Simulation summary

## Ge2Ni3Zr(10-10) (P63/mmc), thickness t = 10.3 Å
r2SCAN+rVV10 results
work function: 4.7 eV